Calculated properties

- elementary step Al(CH₃)₂Cl* → Al(CH₃)₂* + Cl* on CoAl(110) (Al/Co termination) precovered with 6.6 Cl nm⁻², 0.91 nm² of surface per periodic cell: rev-vdW-DF2 (remark: this method missed its lab check on clean surfaces' barriers; the program warned about an electronic state; the layer rearranges into a higher form than its reference, and a lower one may exist; any barrier to entering the layer is left out; no saddle, and the path may rise further) energy of the proposed path's top relative to the gas-phase reactant 0.15 eV
- reaction IrCp(CO)2* → IrCp(CO)* + CO* on Ir(100): rev-vdW-DF2 (remark: this method missed its lab check; it probably has a faster way to split; no saddle, as the path falls straight to the products) energy of the proposed path's top relative to the gas-phase reactant -4.59 eV